Crystal & System & Theory & Remark & Result \\
\hline
gas-phase reaction ZrCl3(acac) → ZrCl3 + acac & acac: acetylacetonato & ωB97M(2)//PBE0-D3(BJ) & not checked against measurements & bond-breaking enthalpy at 298 K 502.3 kJ/mol \\
gas-phase reaction Cu(acac)(CO) → Cu(acac) + CO & acac: acetylacetonato & r2SCAN-D4//PBE0-D3(BJ) & this method missed its lab check & bond-breaking enthalpy at 298 K 202.3 kJ/mol \\
the gas-phase reaction HfCl4(OMe2) → HfCl4 + Me2O & - & CCSD(T)//PBE0-D3(BJ) & not checked against measurements & bond-breaking enthalpy at 298 K 76.0 kJ/mol \\
the gas-phase reaction BMe2(NHEt) → BMe2 + NHEt & - & ωB97M-V//PBE0-D3(BJ) & not checked against measurements & bond-breaking enthalpy at 298 K 548.5 kJ/mol; ΔGr at 298 K and 1 bar 493 kJ/mol; ΔGr at 500 K and 1 bar 453 kJ/mol; ΔGr at 700 K and 1 bar 414 kJ/mol \\